Calculated properties

We ran RPBE//rev-vdW-DF2 on the reaction MoO2Cl2(g) + 3/2 N2H4(g) → Mo(s) + 3/2 N2(g) + 2 HCl(g) + 2 H2O(g) (remark: this method missed its lab check, putting depositions too far uphill) and found that its ΔE_elec of reaction is 0.14 eV, its reaction free energy at 200 °C with each gas at 1 bar is -2.15 eV, its reaction free energy at 300 °C with each gas at 1 bar is -2.55 eV and its reaction free energy at 400 °C with each gas at 1 bar is -2.96 eV.
When the reaction RuF5(g) + 5/6 (CH3)2NNH2(g) → Ru(s) + 5/3 HCN(g) + 5 HF(g) is calculated with r²SCAN+rVV10//rev-vdW-DF2 (remark: this method missed its lab check, putting depositions too far uphill), the ΔE_elec of reaction is -1.20 eV, the reaction free energy at 200 °C with each gas at 1 bar is -4.70 eV, the reaction free energy at 300 °C with each gas at 1 bar is -5.36 eV and the reaction free energy at 400 °C with each gas at 1 bar is -6.03 eV.